| Compound | Space group | Case | Method | Remark | Result |
|---|---|---|---|---|---|
| bare, unpassivated (10-10) GaN | - | O atom (in OH; bonded to H, and to Ga of the surface) of reacted H2O (split into OH (on Ga) and H (on N)), 1.01 nm⁻² coverage | HSE06 ΔSCF on r²SCAN+rVV10 geometries | not checked against measurements; other products may be lower | O 1s binding energy shift relative to O bonded to 2 H in gas-phase H2O -4.46 eV |
| a-GaZnO (Ga:Zn = 2:1) | - | O atom (neighbours Ga at 1.82 Å (which has 4 O), Ga at 1.88 Å (5 O), Zn at 1.97 Å (5 O); 2.64 Å from the defect) at an O vacancy holding one H (charge -1; as H on metal; the missing O was bonded to 2 Ga and 1 Zn; nearest metals Ga at 1.7 Å, Zn at 2.0 Å, Ga at 2.5 Å, Zn at 3.0 Å and Ga at 3.1 Å) | r²SCAN ΔSCF | not checked against measurements; a learned potential made the glass; metals trap two of the electrons; without the cell's charged background, about 0.2 eV higher per unit of positive charge | O 1s chemical shift in binding energy, referenced to the average of all O sites in the defect-free film -0.49 eV |
| orthorhombic Hf0.5Zr0.5O2(100) film on an amorphous SiO2 substrate | - | O atom (bonded to 1 Si at 1.62 Å, 1 Hf at 2.10 Å and 1 Zr at 2.42 Å; 3.1 Å from the defect's centre; at the interface) at an O vacancy with added 2 H (charge 0; 0.9 Å into the orthorhombic Hf0.5Zr0.5O2 from the interface) in a stack | PBEsol ΔSCF on HSE06 geometries | atoms' shifts narrowly missed their lab check; one small model of the interface; the alloy is an ordered stand-in | O 1s core-level binding-energy shift relative to the mean line inside the defect-free orthorhombic Hf0.5Zr0.5O2 0.20 eV; initial-state component of the O 1s BE shift with respect to the mean line in undefected orthorhombic Hf0.5Zr0.5O2 -0.45 eV; final-state term of ΔEB(O 1s) relative to the mean EB inside defect-free orthorhombic Hf0.5Zr0.5O2 0.65 eV |
| nitrided SiO2 film on the polar 4H-SiC surfaces | - | O atom (bonded to 2 Si at 1.60 to 1.71 Å with an angle of 128°; 2.2 Å from the defect's centre; 4.1 Å into the amorphous SiO2 from the interface at the Si face (0001) of 4H-SiC) at interstitial H (charge -1; 2.1 Å into the amorphous SiO2 from the interface at the Si face (0001) of 4H-SiC) in a stack | r²SCAN ΔSCF on HSE06 geometries | atoms' shifts narrowly missed their lab check; one small model of the interface | O 1s chemical shift from the average binding energy in the bulk-like region of the amorphous SiO2 in the absence of the defect -2.10 eV |
| amorphous SiO2/amorphous InGaZnO4 heterostructure | - | O atom (bonded to 1 H at 1.01 Å, 2 In at 2.12 to 2.19 Å and 1 W at 2.37 Å; bonded to the added H and W; 6.0 Å into the amorphous InGaZnO4 from the other interface) at W on Ga's site with added H (charge +3; spin moment 1 μB; 6.8 Å into the amorphous InGaZnO4 from the interface) in a stack | HSE06 ΔSCF | atoms' shifts narrowly missed their lab check; one small model of the interface; the mean of any spin-split line; includes a wider rearrangement of the stack; an unsure alignment | O 1s chemical shift from the average binding energy in the bulk-like region of the amorphous InGaZnO4 in the absence of the defect 1.93 eV |
| a-InGaO (In:Ga = 2:1) | - | O atom (neighbours In at 2.05 Å (which has 5 O), In at 2.06 Å (5 O), In at 2.16 Å (6 O); 2.6 Å from the defect) at an O vacancy (charge +2; the missing O was bonded to 4 In; nearest metals In at 2.3 Å, In at 2.4 Å, In at 2.5 Å, In at 2.8 Å and In at 3.0 Å) | r²SCAN ΔSCF | not checked against measurements; a learned potential made the glass; without the cell's charged background, about 0.2 eV higher per unit of positive charge | O 1s chemical shift in binding energy, referenced to the average of all O sites in the defect-free film 0.63 eV |
| a-GaZnO (Ga:Zn = 5:1) | - | O atom (neighbours Ga at 1.88 Å (which has 5 O), Ga at 1.93 Å (4 O), Ga at 1.94 Å (4 O); 2.35 Å from the defect) at interstitial H (charge -1; as H on metal; nearest metals Ga at 1.7 Å, Ga at 1.9 Å, Ga at 2.7 Å, Ga at 3.3 Å and Ga at 3.4 Å) | LAK ΔSCF on r²SCAN geometries | not checked against measurements; a learned potential made the glass; usually not the lowest form at this charge; without the cell's charged background, about 0.2 eV higher per unit of positive charge | O 1s chemical shift in binding energy, referenced to the average of all O sites in the defect-free film -0.34 eV |
| amorphous Al2O3 on bixbyite In2O3(001) | - | O atom (bonded to 3 Al at 1.73 to 1.94 Å; 2.1 Å from the defect's centre; 2.4 Å into the amorphous Al2O3 from the interface) at an O vacancy (charge +2; 1.9 Å into the amorphous Al2O3 from the interface) in a stack | r²SCAN ΔSCF on HSE06 geometries | atoms' shifts narrowly missed their lab check; one small model of the interface; includes a wider rearrangement of the stack; includes this model's interface dipole | core-level O 1s binding-energy shift (relative to the mean line inside the bixbyite In2O3 without the defect) 1.56 eV |
| bare Mo(110) surface | - | O atom (bonded to C and Hf, and to Mo of the surface; one of 3 alike) of intact adsorbed Hf(OtBu)4, 0.65 nm⁻² coverage | RPBE ΔSCF on r²SCAN+rVV10 geometries | not checked against measurements | core-level O 1s binding-energy shift (relative to O bonded to C and Hf in gaseous Hf(OtBu)4, after adding the adsorbate-free surface's work function) -0.38 eV |
| amorphous HfO2 on amorphous In2O3 | - | O atom (bonded to 1 O at 1.44 Å, 2 Hf at 2.25 to 2.37 Å and 1 La at 2.47 Å; bonded to the added La; 2.4 Å into the amorphous HfO2 from the interface) at an O vacancy with 2 La in place of 2 Hf beside it (charge +2; 1.5 Å into the amorphous HfO2 from the interface) in a stack | PBEsol ΔSCF on HSE06 geometries | atoms' shifts narrowly missed their lab check; one small model of the interface; includes a wider rearrangement of the stack; a final state kept from drawing electrons into an empty level | EB(O 1s, with defect) − EB(O 1s, same atom without defect) 2.88 eV; O 1s ΔBE, initial-state part (with defect minus without, same atom) 2.80 eV; O 1s chemical shift due to final-state effects, relative to the same atom in the defect-free system 0.08 eV |
| amorphous HfO2 between Pt(111) electrodes | - | O atom (bonded to 3 Hf at 2.00 to 2.15 Å; 2.8 Å from the defect's centre; 3.1 Å into the amorphous HfO2 from the electrode's outer plane) at interstitial N (0.9 Å outside the electrode's outer plane) in a stack | r²SCAN ΔSCF | atoms' shifts narrowly missed their lab check; one small model of the interface; the stack has a lower, rebuilt form | EB(O 1s, with defect) − EB(O 1s, same atom without defect) -0.03 eV |
| amorphous HfO2/amorphous InGa3Zn2O8 heterostructure | - | O atom (bonded to 2 Ga at 1.81 to 1.89 Å and 1 Zn at 1.92 Å; 3.8 Å from the defect's centre; 5.7 Å into the amorphous InGa3Zn2O8 from the other interface) at an O vacancy with added 2 H (charge +2; 5.9 Å into the amorphous InGa3Zn2O8 from the interface) in a stack | HSE06 ΔSCF | atoms' shifts narrowly missed their lab check; one small model of the interface; includes a wider rearrangement of the stack; atoms move off their sites; the passivant doesn't stay bonded at the defect | EB(O 1s, with defect) − EB(O 1s, same atom without defect) -0.22 eV |
| a-InZnO (In:Zn = 1:5) | - | O atom (of a hydroxyl; neighbours Zn at 2.04 Å (which has 4 O), Zn at 2.05 Å (4 O), In at 2.14 Å (5 O); H at 0.979 Å; 0.98 Å from the defect) at interstitial H (charge +1; as a hydroxyl; nearest metals In at 2.5 Å, Zn at 2.5 Å, Zn at 2.6 Å, Zn at 2.8 Å and Zn at 2.8 Å) | HSE06 ΔSCF on r²SCAN geometries | a learned potential made the glass; includes a lasting rearrangement of the glass; without the cell's charged background, about 0.2 eV higher per unit of positive charge | O 1s chemical shift in binding energy, referenced to the average of all O sites in the defect-free film 1.86 eV |
| a-InZnO (In:Zn = 2:1) | - | O atom (of a hydroxyl; neighbours Zn at 2.09 Å (which has 3 O), In at 2.33 Å (6 O), In at 2.35 Å (6 O); H at 0.982 Å; 0.98 Å from the defect) at interstitial H (charge -1; as a hydroxyl; nearest metals Zn at 2.4 Å, Zn at 2.6 Å, In at 2.7 Å, In at 2.8 Å and In at 2.8 Å) | HSE06 ΔSCF on r²SCAN geometries | a learned potential made the glass; it may ionize in a larger cell; metals trap two of the electrons, and in HSE06 such forms are almost never as stable as charge +1; without the cell's charged background, about 0.2 eV higher per unit of positive charge | O 1s chemical shift in binding energy, referenced to the average of all O sites in the defect-free film 1.53 eV |
| amorphous oxide with a metal composition of In:Ga:Zn = 2:3:1 | - | O atom (of those within 4 Å) whose 1s level changes most at an O vacancy holding one H (charge +1) | LAK ΔSCF on r²SCAN geometries | not checked against measurements; a learned potential made the glass; without the cell's charged background, about 0.2 eV higher per unit of positive charge; some sites include a lasting rearrangement of the glass | O 1s core-level binding energy shift relative to the O average in the defect-free film, averaged over the 5 sites bonded to 1 In and 2 Ga 0.37 eV; average O 1s chemical shift for oxygen bonded to 1 In, 1 Ga and 1 Zn (4 sites, relative to the mean oxygen binding energy in the defect-free film) -0.16 eV |
| hydroxylated anatase TiO2(001) surface (4.7 terminal OH/nm²) | - | O atom (in C6H15O3Ti; bonded to C and Ti, and to Ti of the surface) of the adsorbed product of the step O-H* + Ti(OEt)4 → O-Ti(OEt)3* + EtOH, 0.78 nm⁻² coverage | HSE06 ΔSCF on r²SCAN+rVV10 geometries | not checked against measurements; the real surface's full reconstruction is left out; the product may have lower forms | core-level O 1s binding-energy shift (relative to O bonded to C and Ti in gaseous Ti(OEt)4) 0.51 eV |
| bare Rh(111) surface | - | O atom (in C5H7O2; bonded to C, and to Rh of the surface) of the adsorbed product of the step Cu(acac)2 → Cu(acac)* + acac*, 1.01 nm⁻² coverage | r²SCAN ΔSCF on r²SCAN+rVV10 geometries | not checked against measurements; the product may have lower forms | XPS chemical shift of O 1s vs. O bonded to 2 H in H2O(g) (adsorbate-free surface work function added) -4.56 eV; initial-state O 1s binding energy shift (vs. O bound to 2 H in gaseous H2O, work function of the adsorbate-free surface added) 0.82 eV; final-state (FS) term of the O 1s CLS (ref. O bound to 2 H in H2O gas, adsorbate-free surface WF added) -5.38 eV |
| amorphous Al2O3/amorphous InGaZn4O7 heterostructure | - | O atom (bonded to 1 Al at 1.79 Å, 2 Zn at 1.93 to 1.97 Å and 1 Mg at 2.17 Å; bonded to the added Mg; 0.5 Å into the amorphous InGaZn4O7 from the interface) at Mg on Zn's site with added H (charge +1; 2.2 Å into the amorphous InGaZn4O7 from the interface) in a stack | HSE06 ΔSCF | atoms' shifts narrowly missed their lab check; one small model of the interface | O 1s chemical shift from the average binding energy in the bulk-like region of the amorphous InGaZn4O7 in the absence of the defect 0.78 eV |
| a-InGaO (In:Ga = 1:1) | - | O atom (neighbours Ga at 1.87 Å (which has 4 O), In at 2.00 Å (4 O), In at 2.25 Å (5 O); 2.16 Å from the defect) at an O vacancy (charge +2; the missing O was bonded to 3 In and 1 Ga; nearest metals In at 2.3 Å, Ga at 2.4 Å, In at 2.6 Å, In at 2.8 Å and In at 3.8 Å) | LAK ΔSCF on r²SCAN geometries | not checked against measurements; a learned potential made the glass; without the cell's charged background, about 0.2 eV higher per unit of positive charge | O 1s chemical shift in binding energy, referenced to the average of all O sites in the defect-free film 0.58 eV |
| amorphous In-Ga oxide (In:Ga = 1:5) | - | O atom (of a hydroxyl; neighbours Ga at 1.83 Å (which has 4 O); H at 0.983 Å; 0.98 Å from the defect) at interstitial H (charge -1; as a hydroxyl; nearest metals Ga at 2.3 Å, Ga at 2.5 Å, Ga at 2.6 Å, Ga at 2.7 Å and Ga at 2.7 Å) | LAK ΔSCF on r²SCAN geometries | a learned potential made the glass; metals trap two of the electrons, and in HSE06 such forms are almost never as stable as charge +1; includes a lasting rearrangement of the glass; without the cell's charged background, about 0.2 eV higher per unit of positive charge | O 1s chemical shift in binding energy, referenced to the average of all O sites in the defect-free film 0.40 eV |
| monoclinic ZrO2 | P21/c | Ga on Zr's site next to a vacancy of O, charge -3, on the O site with 3 Zr at 2.05 to 2.16 Å, atom: O with 1 Ga at 1.89 Å and 2 Zr at 2.07 to 2.16 Å, 1.9 Å from the defect | HSE06 ΔSCF on r²SCAN geometries | such values missed their lab check | oxygen 1s core-electron binding energy minus its value at the same site in the defect-free lattice -0.53 eV; O 1s XPS chemical shift vs. the mean of all oxygen sites in the defect-free crystal -0.78 eV |
| α-Al2O3 | R-3c | Hf on Al's site next to interstitial O, charge +1, atom: O with 1 O at 1.43 Å and 3 Al at 1.87 to 1.99 Å, bonded to the defect's own O | HSE06 ΔSCF on r²SCAN geometries | such values missed their lab check | change in oxygen 1s binding energy from its perfect-crystal value 2.95 eV |
| monoclinic HfO2 | - | Sr replacing Hf neighboring Al replacing Hf (Sr_Hf–Al_Hf), charge -3, atom: O with 1 Al at 1.80 Å, 1 Hf at 2.01 Å and 1 Sr at 2.37 Å, 1.8 Å from the defect | PBEsol ΔSCF on r²SCAN geometries | such values missed their lab check | oxygen 1s core-electron binding energy minus its value at the same site in the defect-free lattice -1.43 eV; O 1s XPS chemical shift vs. the mean of all oxygen sites in the defect-free crystal -1.66 eV |
| amorphous oxide with a metal composition of In:Ga:Zn = 1:3:6 | - | O atom (neighbours Ga at 1.91 Å (which has 4 O), Zn at 1.92 Å (3 O), Zn at 2.07 Å (4 O), Zn at 2.39 Å (5 O); 2.42 Å from the defect) at an O vacancy holding one H (charge +1; as H on metal; the missing O was bonded to 1 Ga and 3 Zn; nearest metals Ga at 1.7 Å, Zn at 2.0 Å, Zn at 2.1 Å, Zn at 2.6 Å and Zn at 3.4 Å) | HSE06 ΔSCF on r²SCAN geometries | not checked against measurements; a learned potential made the glass; without the cell's charged background, about 0.2 eV higher per unit of positive charge | O 1s chemical shift in binding energy, referenced to the average of all O sites in the defect-free film 0.08 eV |
| InGaZnO4 | P2/m | Sb replacing Ga (Sb_Ga), Ga and Zn ordered in rows, charge 0, atom: O with 2 Ga at 1.84 to 2.39 Å and 2 Zn at 1.94 to 1.96 Å, 4.1 Å from the defect | PBEsol ΔSCF on r²SCAN geometries | such values missed their lab check | oxygen 1s core-electron binding energy minus its value at the same site in the defect-free lattice -0.39 eV; O 1s XPS chemical shift vs. the mean of all oxygen sites in the defect-free crystal -0.29 eV |
| clean c-TaN(100) with a distorted structure | - | O atom (bonded to O, and to Ta of the surface; one of 2 alike) of intact adsorbed O3, 0.65 nm⁻² coverage | r²SCAN ΔSCF on r²SCAN+rVV10 geometries | not checked against measurements; the thin slab distorts; the surface is metastable, as it has a lower form; the slab is probably too thin, so it may be 0.4 eV off; at best metastable, as a reacted form is lower | O 1s XPS BE shift (ref. O bonded to O in O3 gas, adsorbate-free surface WF added) -7.19 eV; oxygen 1s binding energy shift excluding final-state relaxation (measured from O bonded to one neighbouring O in O3 vapour, aligned to the vacuum level by adding the adsorbate-free work function) -2.80 eV; final-state contribution ΔE_final to the O 1s BE shift from O bonded to a neighboring O in gaseous O3 (vacuum-referenced by adding the adsorbate-free surface's work function) -4.39 eV |
| film of Hf0.5Zr0.5O2 on SiO2-covered Si(001) | - | O atom (bonded to 3 Si at 1.77 to 1.82 Å; 4.4 Å from the defect's centre; at the Si/SiO2 interface at the channel's lower face) at an O vacancy (charge +2; 2.3 Å into the amorphous SiO2 from the SiO2/Hf0.5Zr0.5O2 interface nearest the channel's lower face) in a stack | PBEsol ΔSCF on HSE06 geometries | atoms' shifts narrowly missed their lab check; one small model of the interface; includes a wider rearrangement of the stack; atoms move off their sites | O 1s BE shift vs. the mean BE inside defect-free a-SiO2 on the channel's top surface 0.78 eV; initial-state effect on the O 1s core-level shift relative to the mean O 1s line of pristine amorphous SiO2 on the channel's upper face 1.92 eV; final-state (screening) part of the O 1s shift relative to the mean line inside the amorphous SiO2 on the channel's upper face without the defect -1.14 eV |
| cubic Y2O3 | - | Y vacancy neighboring Ge replacing Y (V_Y–Ge_Y), charge -2, on the Y site with 6 O at 2.28 Å and the Y site with 6 O at 2.25 to 2.33 Å, atom: O with 1 Ge at 1.80 Å and 2 Y at 2.28 to 2.36 Å, 1.8 Å from the defect | r²SCAN ΔSCF | such values missed their lab check | change in oxygen 1s binding energy from its perfect-crystal value 0.24 eV; initial-state term of ΔEB(O 1s) (defective minus perfect crystal) 0.20 eV; core-hole screening component of the oxygen 1s XPS chemical shift vs. the defect-free crystal 0.04 eV |
| am-SiO2 with a surface OH concentration of 4.1 per nm² | - | O atom (in C12H28HfO4; bonded to C and Hf; O-C 1.41 Å, O-Hf 1.94 Å) of reacted Hf(OiPr)4 (split into C9H21HfO3 (on O) and C3H7O (on Si)), 0.34 nm⁻² coverage | r²SCAN ΔSCF on r²SCAN+rVV10 geometries | not checked against measurements; one small patch, and a learned potential made the glass; the surface is metastable, as it has a lower form; other products may be lower | core-level O 1s binding-energy shift (relative to O bonded to C and Hf in gaseous Hf(OiPr)4) -0.69 eV; initial-state part of the O 1s shift (relative to O bonded to C and Hf in gaseous Hf(OiPr)4) -0.09 eV; final-state (screening) part of the O 1s shift (relative to O bonded to C and Hf in gaseous Hf(OiPr)4) -0.60 eV |
| bare Ru(0001) | - | O atom (bonded to C and Si, and to Ru of the surface; one of 2 alike) of intact adsorbed Si(nPr)(OMe)3, coverage 0.63 per nm² | r²SCAN ΔSCF on r²SCAN+rVV10 geometries | not checked against measurements | core-level O 1s binding-energy shift (relative to O bonded to C and Si in gaseous Si(nPr)(OMe)3, after adding the adsorbate-free surface's work function) 0.20 eV; initial-state part of the O 1s shift (relative to O bonded to C and Si in gaseous Si(nPr)(OMe)3, after adding the adsorbate-free surface's work function) 2.74 eV; final-state (screening) part of the O 1s shift (relative to O bonded to C and Si in gaseous Si(nPr)(OMe)3, after adding the adsorbate-free surface's work function) -2.54 eV |
| a-InZnO (In:Zn = 1:1) | - | O atom (neighbours In at 2.10 Å (which has 6 O), In at 2.14 Å (5 O), In at 2.15 Å (6 O); 2.86 Å from the defect) at interstitial H (charge -1; as H on metal; nearest metals Zn at 1.6 Å, In at 1.9 Å, Zn at 2.2 Å, In at 3.2 Å and In at 3.2 Å) | HSE06 ΔSCF on r²SCAN geometries | not checked against measurements; a learned potential made the glass; usually not the lowest form at this charge; without the cell's charged background, about 0.2 eV higher per unit of positive charge | O 1s chemical shift in binding energy, referenced to the average of all O sites in the defect-free film -0.39 eV |
| amorphous oxide with a metal composition of In:Ga:Zn = 1:2:1 | - | O atom (neighbours Ga at 1.84 Å (which has 4 O), Ga at 1.85 Å (4 O), Ga at 2.03 Å (5 O); 2.85 Å from the defect) at interstitial H (charge -1; as H on metal; nearest metals Ga at 1.5 Å, Ga at 2.6 Å, Ga at 2.8 Å, Ga at 3.4 Å and Zn at 3.4 Å) | LAK ΔSCF on r²SCAN geometries | not checked against measurements; a learned potential made the glass; usually not the lowest form at this charge; includes a lasting rearrangement of the glass; without the cell's charged background, about 0.2 eV higher per unit of positive charge | O 1s chemical shift in binding energy, referenced to the average of all O sites in the defect-free film 0.72 eV |